amorphous indium zinc oxide with an atomic In:Zn ratio of 1:1, O atom (bonded to 2 In and 1 Zn; 2.89 Å from the defect) at interstitial H (charge -1; as a hydroxyl; nearest metals Zn at 2.4 Å, Zn at 2.5 Å, In at 2.5 Å, In at 2.6 Å and In at 2.7 Å)
functional: r2SCAN meta-GGA
remark: such values missed their lab check; a learned potential made the glass; it may ionize in a larger cell; metals trap two of the electrons, and in HSE06 such forms are almost never as stable as charge +1; includes a lasting rearrangement of the glass
NQCC C_Q for ¹⁷O: 4.04 MHz
ηQ: 0.62

a-InGaZnO4 cooled at a rate of 270 × 10¹² K/s, O atom (bonded to 1 Ga and 3 Zn; 3.45 Å from the defect) at interstitial H (charge +1; as a hydroxyl; nearest metals In at 2.5 Å, Zn at 2.5 Å, Zn at 2.7 Å, Zn at 2.7 Å and In at 2.7 Å)
functional: HSE06 on r2SCAN geometries
remark: such values missed their lab check; a learned potential made the glass
NQCC C_Q for ¹⁷O: -3.02 MHz

amorphous indium zinc oxide with an atomic In:Zn ratio of 2:1, O atom (bonded to 3 In and 1 Zn; 3.90 Å from the defect) at an O vacancy holding two H (charge 0; as two H on metals; the missing O was bonded to 4 In; nearest metals In at 2.1 Å, In at 2.2 Å, In at 2.7 Å, In at 3.0 Å and In at 3.5 Å)
functional: r2SCAN meta-GGA
remark: such values missed their lab check; a learned potential made the glass; the structure isn't a minimum in HSE06
NQCC C_Q for ¹⁷O: -2.85 MHz
ηQ: 0.26

amorphous mixed oxide of indium, gallium and zinc in the atomic proportions 1:3:6, O atom (bonded to 2 Ga and 1 Zn; 3.38 Å from the defect) at an O vacancy holding two H (charge 0; as two H on metals; the missing O was bonded to 1 In, 1 Ga and 2 Zn; nearest metals Ga at 1.8 Å, Zn at 1.8 Å, Zn at 2.5 Å, In at 2.9 Å and Zn at 3.5 Å)
functional: LAK on r2SCAN geometries
remark: such values missed their lab check; a learned potential made the glass; includes a lasting rearrangement of the glass
NQCC C_Q for ¹⁷O: 4.59 MHz

amorphous In-Ga-Zn oxide (In:Ga:Zn = 2:2:1), O atom (bonded to 1 In, 2 Ga and 1 Zn at 1.84 to 2.24 Å), defect-free, quenched sample 8
functional: r2SCAN meta-GGA
remark: such values missed their lab check; a learned potential made the glass
NQCC C_Q for ¹⁷O: -3.05 MHz
ηQ: 0.63

amorphous mixed oxide of indium, gallium and zinc in the atomic proportions 1:3:2, O atom (bonded to 1 In and 2 Ga; 2.96 Å from the defect) at an O vacancy (charge 0; the missing O was bonded to 2 In and 1 Ga; nearest metals In at 1.6 Å, Ga at 1.9 Å, In at 2.0 Å, Ga at 3.2 Å and Ga at 3.2 Å)
functional: r2SCAN meta-GGA
remark: such values missed their lab check; a learned potential made the glass
NQCC C_Q for ¹⁷O: 5.81 MHz
ηQ: 0.43

amorphous gallium zinc oxide with an atomic Ga:Zn ratio of 2:1, O atom (bonded to 3 Ga; 2.93 Å from the defect) at an O vacancy (charge 0; the missing O was bonded to 2 Ga and 2 Zn; nearest metals Ga at 1.4 Å, Ga at 1.6 Å, Zn at 2.1 Å, Zn at 2.6 Å and Ga at 3.4 Å)
functional: r2SCAN meta-GGA
remark: such values missed their lab check; a learned potential made the glass
NQCC C_Q for ¹⁷O: 5.77 MHz
ηQ: 0.19

amorphous Ga2O3 (a-Ga2O3), O atom (neighbours Ga at 1.84 Å (which has 4 O), Ga at 1.88 Å (4 O), Ga at 1.95 Å (5 O); 2.58 Å from the defect) at interstitial H (charge -1; as H on metal; nearest metals Ga at 1.6 Å, Ga at 2.5 Å, Ga at 2.6 Å, Ga at 2.8 Å and Ga at 3.7 Å)
functional: HSE06 on r2SCAN geometries
remark: such values missed their lab check; a learned potential made the glass; usually not the lowest form at this charge; includes a lasting rearrangement of the glass
NQCC C_Q for ¹⁷O: 6.45 MHz
ηQ: 0.36

amorphous mixed oxide of indium, gallium and zinc in the atomic proportions 10:1:1, O atom (bonded to 4 In at 2.14 to 2.23 Å), defect-free, quenched sample 4
functional: r2SCAN meta-GGA
remark: such values missed their lab check; a learned potential made the glass
NQCC C_Q for ¹⁷O: 1.35 MHz
ηQ: 0.70

amorphous mixed oxide of indium, gallium and zinc in the atomic proportions 1:1:4, O atom (bonded to 1 Ga and 2 Zn; 3.11 Å from the defect) at interstitial H (charge -1; as a hydroxyl; nearest metals Zn at 2.2 Å, Zn at 2.4 Å, Zn at 2.4 Å, Ga at 2.6 Å and In at 2.9 Å)
functional: r2SCAN meta-GGA
remark: such values missed their lab check; a learned potential made the glass; it may ionize in a larger cell; metals trap two of the electrons, and in HSE06 such forms are almost never as stable as charge +1
NQCC C_Q for ¹⁷O: 3.97 MHz
ηQ: 0.12

amorphous mixed oxide of indium, gallium and zinc in the atomic proportions 5:1:3, O atom (bonded to 3 In and 1 Zn; 3.19 Å from the defect) at an O vacancy holding one H (charge +1; as H on metal; the missing O was bonded to 3 In and 1 Zn; nearest metals Zn at 1.6 Å, In at 2.1 Å, In at 2.6 Å, Zn at 3.0 Å and In at 3.0 Å)
functional: r2SCAN meta-GGA
remark: such values missed their lab check; a learned potential made the glass
NQCC C_Q for ¹⁷O: 1.83 MHz
ηQ: 0.67

amorphous In2O3, O atom (bonded to 4 In at 2.12 to 2.30 Å), defect-free, quenched sample 1
functional: LAK on r2SCAN geometries
remark: such values missed their lab check; a learned potential made the glass
NQCC C_Q for ¹⁷O: 1.99 MHz

amorphous indium gallium oxide with an atomic In:Ga ratio of 2:1, O atom (bonded to 2 In and 1 Ga at 1.86 to 2.14 Å) (the lower in coupling of 2 such), defect-free, quenched sample 2
functional: r2SCAN with semicore states
remark: such values missed their lab check; a learned potential made the glass
NQCC C_Q for ¹⁷O: 3.04 MHz

amorphous mixed oxide of indium, gallium and zinc in the atomic proportions 3:1:2, O atom (bonded to 2 In, 1 Ga and 1 Zn; to 1 In, 1 Ga and 1 Zn without the defect; 2.99 Å from the defect) at interstitial H (charge +1; as a hydroxyl; nearest metals In at 2.6 Å, In at 2.7 Å, In at 2.8 Å, Ga at 2.8 Å and In at 2.9 Å)
functional: HSE06 on r2SCAN geometries
remark: such values missed their lab check; a learned potential made the glass
NQCC C_Q for ¹⁷O: -3.55 MHz

amorphous mixed oxide of indium, gallium and zinc in the atomic proportions 4:1:1, O atom (bonded to 2 In, 1 Ga and 1 Zn; to 2 In and 1 Ga without the defect; 2.80 Å from the defect) at interstitial H (charge -1; as H on metal; nearest metals Zn at 1.8 Å, In at 1.8 Å, In at 2.8 Å, Ga at 2.9 Å and In at 3.0 Å)
functional: r2SCAN meta-GGA
remark: such values missed their lab check; a learned potential made the glass; usually not the lowest form at this charge
NQCC C_Q for ¹⁷O: -3.89 MHz
ηQ: 0.47

amorphous mixed oxide of indium, gallium and zinc in the atomic proportions 3:1:1, O atom (bonded to 2 In and 2 Zn at 1.88 to 2.26 Å), defect-free, quenched sample 3
functional: r2SCAN meta-GGA
remark: such values missed their lab check; a learned potential made the glass
NQCC C_Q for ¹⁷O: 2.35 MHz
ηQ: 0.24

amorphous mixed oxide of indium, gallium and zinc in the atomic proportions 2:1:1, O atom (of a hydroxyl; neighbours Zn at 2.02 Å (which has 4 O), Zn at 2.09 Å (5 O), In at 2.17 Å (6 O); H at 0.996 Å; 1.0 Å from the defect) at interstitial H (charge +1; as a hydroxyl; nearest metals Zn at 2.4 Å, In at 2.6 Å, Zn at 2.6 Å, Ga at 2.7 Å and In at 2.8 Å)
functional: LAK on r2SCAN geometries
remark: such values missed their lab check; a learned potential made the glass; includes a lasting rearrangement of the glass
NQCC C_Q for ¹⁷O: -4.04 MHz
ηQ: 0.36

amorphous indium zinc oxide with an atomic In:Zn ratio of 1:2, O atom (bonded to 1 In and 3 Zn; 3.46 Å from the defect) at an O vacancy holding one H (charge -1; as H on metal; the missing O was bonded to 2 In and 2 Zn; nearest metals Zn at 1.9 Å, Zn at 2.0 Å, In at 2.2 Å, In at 2.4 Å and Zn at 3.3 Å)
functional: r2SCAN meta-GGA
remark: such values missed their lab check; a learned potential made the glass; it may ionize in a larger cell; metals trap two of the electrons, and in HSE06 such forms are almost never as stable as charge +1; the sign means little, as η is near 1
NQCC C_Q for ¹⁷O: 1.58 MHz
ηQ: 0.93

amorphous mixed oxide of indium, gallium and zinc in the atomic proportions 1:1:2, O atom (bonded to 2 Ga and 1 Zn; 2.97 Å from the defect) at an O vacancy holding one H (charge +1; as H on metal; the missing O was bonded to 1 In, 1 Ga and 1 Zn; nearest metals Ga at 1.6 Å, In at 2.1 Å, Zn at 2.4 Å, Zn at 3.2 Å and Zn at 3.3 Å)
functional: r2SCAN meta-GGA
remark: such values missed their lab check; a learned potential made the glass
NQCC C_Q for ¹⁷O: 4.24 MHz
ηQ: 0.59

amorphous indium gallium oxide with an atomic In:Ga ratio of 1:1, O atom (bonded to 2 In and 2 Ga; 2.71 Å from the defect) at interstitial H (charge +1; as a hydroxyl; nearest metals Ga at 2.5 Å, Ga at 2.6 Å, In at 2.7 Å, In at 3.0 Å and In at 3.0 Å)
functional: r2SCAN meta-GGA
remark: such values missed their lab check; a learned potential made the glass; the sign means little, as η is near 1
NQCC C_Q for ¹⁷O: -2.93 MHz
ηQ: 0.90

amorphous mixed oxide of indium, gallium and zinc in the atomic proportions 5:1:6, O atom (bonded to 1 Ga and 3 Zn; 3.50 Å from the defect) at an O vacancy (charge 0; the missing O was bonded to 2 In and 2 Zn; nearest metals In at 1.6 Å, Zn at 1.8 Å, Zn at 2.1 Å, In at 2.3 Å and Ga at 3.7 Å)
functional: LAK on r2SCAN geometries
remark: such values missed their lab check; a learned potential made the glass
NQCC C_Q for ¹⁷O: -2.28 MHz

amorphous indium zinc oxide with an atomic In:Zn ratio of 1:3, O atom (bonded to 1 In and 3 Zn; 2.95 Å from the defect) at an O vacancy holding one H (charge +1; as H on metal; the missing O was bonded to 1 In and 3 Zn; nearest metals In at 1.9 Å, Zn at 2.0 Å, Zn at 2.0 Å, Zn at 2.3 Å and Zn at 3.4 Å)
functional: r2SCAN meta-GGA
remark: such values missed their lab check; a learned potential made the glass; includes a lasting rearrangement of the glass
NQCC C_Q for ¹⁷O: 2.64 MHz
ηQ: 0.66

amorphous mixed oxide of indium, gallium and zinc in the atomic proportions 1:2:1, O atom (bonded to 1 Ga and 2 Zn; 3.21 Å from the defect) at an O vacancy holding two H (charge +2; as one H on metal and a hydroxyl; the missing O was bonded to 1 In, 2 Ga and 1 Zn; nearest metals Zn at 1.8 Å, In at 2.0 Å, Ga at 2.4 Å, Ga at 2.8 Å and Ga at 3.2 Å)
functional: r2SCAN meta-GGA
remark: such values missed their lab check; a learned potential made the glass; includes a lasting rearrangement of the glass
NQCC C_Q for ¹⁷O: 4.95 MHz
ηQ: 0.50